We ran r2SCAN+SOC + Boltzmann transport with a constant mean free path on tetragonal Sc2Ni2In (space group P4/mbm, no. 127) (r2SCAN structure) (remark: the same calculation in r2SCAN missed its lab check; so anisotropic that a polycrystal's value can lie far from the mean) and found that its ordinary Hall coefficient R_0 at 295 K in a weak field parallel to a (negative for electron-like carriers) is -0.198 ×10⁻¹⁰ m³/C, its ordinary weak-field Hall coefficient at 295 K with the field along the c axis (negative for electron-like carriers) is -10.4 ×10⁻¹⁰ m³/C and its direction-averaged ordinary low-field Hall coefficient R_H at 295 K (negative for electrons) is -3.61 ×10⁻¹⁰ m³/C. When the reaction BH3* + Cl* → BH2* + HCl* on Mo(110) precovered with 5.3 Cl per nm² (1.12 nm² cell) is calculated with harmonic transition-state theory on optB88-vdW//rev-vdW-DF2 (remark: the same calculation in rev-vdW-DF2 missed its lab check on clean surfaces' barriers; the layer rearranges into a higher form than its reference, and a lower one may exist; an adsorbed state may be short-lived), the log10 of the backward rate constant in site⁻¹ s⁻¹ at 300 °C and unit coverages is 9.1. When a polar o-phase (Pca21) HfO2 (001) film with 6 layers of metal ions and vacuum on both sides (polar axis c, 1×2 cell, with 2 × (OH⁻ added on the positive face and H⁺ added on the negative face), doped with 1 Be for Hf and 1 O vacancy per 52 Å² cell, dopants in the outermost cation layer at the polarization's positive face) is calculated with PBEsol on r2SCAN+rVV10 geometries (remark: not checked against measurements; includes a lasting rearrangement of the host; sensitive to the arrangement of H), the ΔE_vac(doped) − ΔE_vac(undoped) with ΔE_vac taken as positive minus negative polar face is 0.19 eV. When a Ga atom (bonded to 5 O; 2.60 Å from the defect) at interstitial H (charge -1; as a hydroxyl; nearest metals Ga at 2.5 Å, Ga at 2.6 Å, Zn at 2.7 Å, Zn at 2.7 Å and Zn at 3.0 Å) in a-InGaZnO (In:Ga:Zn = 2:1:2) is calculated with r2SCAN (remark: not checked against measurements; a learned potential made the glass; it may ionize in a larger cell; metals trap two of the electrons, and in HSE06 such forms are almost never as stable as charge +1; includes a lasting rearrangement of the glass; without the cell's charged background, about 0.2 eV higher per unit of positive charge; with the core hole its sign may differ), the initial-state gallium 1s core-electron binding energy minus its mean value in the film without defects is 0.09 eV and the initial-state ΔBE(Ga 1s) vs. the same atom without the defect is 0.17 eV. We ran HSE06 + Boltzmann transport with a constant mean free path on tetragonal SrRh2Ge2 (space group I4/mmm, no. 139) (r2SCAN structure) (remark: the same calculation in r2SCAN missed its lab check; the mean Hall coefficient's sign depends on the scattering that is assumed) and found that its ordinary Hall coefficient R_0 at 295 K in a weak field parallel to a (negative for electron-like carriers) is 3.14 ×10⁻¹⁰ m³/C, its ordinary weak-field Hall coefficient at 295 K with the field along the c axis (negative for electron-like carriers) is -4.79 ×10⁻¹⁰ m³/C and its direction-averaged ordinary low-field Hall coefficient R_H at 295 K (negative for electrons) is 0.493 ×10⁻¹⁰ m³/C. When a free-standing (111) film of 3 cation layers cut from monoclinic (P21/c) HfO2 (with 4 H2O taken up on each face per 49 Å² cell) is calculated with one-shot HSE06 on r2SCAN+rVV10 orbitals and geometries (remark: this method missed its lab check; sensitive to the arrangement of H; the k-mesh can miss a band edge), the ionization energy from the bulk VBM averaged over both surfaces is 7.02 eV. When tris(acetylacetonato)ruthenium adsorbed on amorphous WO3 with 4.1 OH/nm² (model of the native oxide on W) (1.46 nm² cell) is calculated with transition-state theory on r2SCAN+rVV10 (remark: not checked against measurements; one patch of a glass that a learned potential made), the molecular desorption activation energy from the local Arrhenius slope at 250 °C is 1.39 eV, the log10 of the prefactor of molecular desorption in s⁻¹ at 250 °C is 19.9, the log10 of the molecular desorption rate constant in s⁻¹ at 150 °C is 3.2, the log10 of the molecular desorption rate constant in s⁻¹ at 250 °C is 6.4, the log10 of the molecular desorption rate constant in s⁻¹ at 350 °C is 8.6 and the log10 of the molecular desorption rate constant in s⁻¹ at 450 °C is 10.1. We ran PBEsol Born charges on the cell's unreacted N-H bonds (4, held in place) around the step N-H* + HfCl4 → N-HfCl3* + HCl on AlN(10-10) passivated with one NH2 group on every outermost Al and one H atom on every outermost N (0.9 nm² cell) (remark: not checked against measurements; rough, from few k-points) and found that its total infrared stretching intensity before the reaction step, polarised perpendicular to the surface is 91 km/mol. When Ti(CH3)_ads + H_ads -> Ti_ads + CH4_ads on Al3Ti(110) (Al-terminated) is calculated with rev-vdW-DF2 (remark: this method puts whole depositions too far uphill), the surface reaction energy ΔE, each adsorbate in its own cell is 0.11 eV. When silicon-doped tetragonal HfO2 (P42/nmc) at 6.25% cation substitution, dopants stacked in consecutive adjacent cation planes normal to the polar structure's b axis (stress-free, Hf30Si2O64 cell) is calculated with HSE06 on r2SCAN+rVV10 geometries (remark: not checked against measurements), the calculated band gap (counting any defect levels) is 6.28 eV. We ran ωB97M-V//ωB97X-D3(BJ) on the gas-phase dissociative ionization e⁻ + ZrEtCl3 → ZrEtCl2⁺ + Cl + 2 e⁻ (remark: not checked against measurements) and found that its thermodynamic energy threshold E_thr at 0 K is 11.85 eV. When hydrogen interstitial (H_i) in amorphous Ga-Zn oxide with Ga:Zn = 1:5 (charge -1, with H bonded to Zn at 1.56 Å, and 2.75 Å from the nearest O) is calculated with r2SCAN (remark: a learned potential made the glass; this method's wavenumbers just missed their lab check), the highest harmonic vibrational frequency of H is 1736 cm⁻¹ and the net atomic charge of H from Bader analysis is -0.40 e. We ran scalar-relativistic MP2 on an isolated pair of neutral Ti and Xe atoms (lowest electronic state found, head-on collision, by centre-of-mass energy) (remark: not checked against measurements) and found that its distance of closest approach at 1 eV is 2.570 Å, its distance of closest approach at 30 eV is 1.496 Å, its distance of closest approach at 100 eV is 1.160 Å, its distance of closest approach at 300 eV is 0.879 Å, its distance of closest approach at 1000 eV is 0.616 Å and its distance of closest approach at 3000 eV is 0.4308 Å. We ran RPBE + a wind-force scattering model on the jump of one host Si atom into a neighboring Si vacancy in ZrSi (space group Cmcm) (3.77 Å jump with fractional vector -1, 0, 0) (remark: the same calculation in r2SCAN missed its lab check; its sign is often wrong in transition metals) and found that its electron-wind parameter K = ρZ_wind for I ∥ jump vector, counted negative when the wind drives the atom along the electron flow is 66 uOhm cm. When a polar o-phase (Pca21) ZrO2 (101) film with 8 layers of metal ions and vacuum on both sides (polar axis c, at +3% biaxial strain, bare) is calculated with r2SCAN+rVV10 (remark: this method missed its lab check; it may have no barrier to the lower form; only metastable), the interlayer relaxation between cation layers 7 and 8 relative to the bulk (numbered from the positive polar surface) is -9.8 %. We ran PBEsol ΔSCF on r2SCAN+rVV10 geometries on a surface Al atom (bonded to 6 Ru and 3 Al, and to F of the adsorbate; level with the adsorbate-free surface's top heavy atom) beside reacted HF (split into F (on Al and Ru) and H (on Ru)) on bare (110) face of RuAl (coverage 1.00 per nm²) (remark: its lab check passed, but had no case like this; its calibration, in a metal, may not carry over; other products may be lower) and found that its Al 2p3/2 XPS peak position on a Fermi-referenced binding-energy scale calibrated with one measured line is 72.60 eV.